DFT results

Compound & Space group & System & Functional & Remark & Result \\
\hline
AsGaO6Zn2 & #15 & - & HSE06 & - & electronic contribution to the dielectric constant 3.69; refractive index 1.92; optical anisotropy Δn 0.071; optical reflectivity at photon energies below Eg 0.099; electronic contribution to the polarizability 11.8 Å³ per formula unit \\
AsLi2NaO4 & #31 & - & r2SCAN & - & single-axis rms displacement u_rms (Na, 0 K) 0.068 Å; single-axis rms displacement u_rms (Li, 0 K) 0.080 Å; single-axis rms displacement u_rms (As, 0 K) 0.037 Å; single-axis rms displacement u_rms (O, 0 K) 0.060 Å \\
K3O8P2Tb & #11 & - & r2SCAN & - & single-axis rms displacement u_rms (K, 0 K) 0.058 Å; single-axis rms displacement u_rms (Tb, 0 K) 0.032 Å; single-axis rms displacement u_rms (P, 0 K) 0.041 Å; single-axis rms displacement u_rms (O, 0 K) 0.062 Å \\
O6Rh2U & #136 & p-type carriers & r2SCAN+SOC & The undoped crystal's own electrons and holes change the coefficient by 10 μV/K or more up to 10¹⁹ per cm³ at 600 K and up to 10²⁰ at 900 K, and the second set's often at heavier doping and lower temperature too. Those values hang on the gap, and on giving electrons and holes the same relaxation time. r2SCAN usually makes a gap too narrow. HSE06 gives these bands a gap of 1.95 eV & Seebeck coefficient S at T = 600 K and doping concentration 1e+18 cm⁻³ 455 μV/K; Seebeck coefficient S at T = 600 K and doping concentration 1e+19 cm⁻³ 462 μV/K; Seebeck coefficient S at T = 600 K and doping concentration 1e+20 cm⁻³ 378 μV/K; Seebeck coefficient S at T = 600 K and doping concentration 1e+21 cm⁻³ 190 μV/K \\
Ag2BaSSe3Ti & #1 & - & r2SCAN+SOC & The undoped crystal's own electrons and holes change the coefficient by 10 μV/K or more up to 10¹⁸ per cm³ at 900 K, and the second set's often at heavier doping and lower temperature too. Those values hang on the gap, and on giving electrons and holes the same relaxation time. r2SCAN usually makes a gap too narrow. HSE06 gives these bands a gap of 1.33 eV & intrinsic electron or hole concentration at 600 K 7.2e+16 cm^-3; intrinsic electron or hole concentration at 900 K 1.6e+18 cm^-3 \\
Bi2BrDyO4 & #123 & - & r2SCAN & - & electron Fröhlich coupling constant 1.40; binding energy of the electron polaron 62 meV; electron-polaron mass m_pol 0.34 m₀; hole Fröhlich coupling constant 2.79; binding energy of the hole polaron 128 meV; mean longitudinal optical phonon energy 44 meV \\
bulk Janus 3R-MoSSe & - & - & r2SCAN & - & Fröhlich binding energy for holes 1 meV; electron Fröhlich polaron binding energy 1 meV \\
CdCu2GeS4 & #121 & - & HSE06+SOC & - & Seebeck coefficient along a at zero doping and T = 900 K -509 μV/K; c-axis Seebeck coefficient αc (undoped, T = 900 K) -542 μV/K \\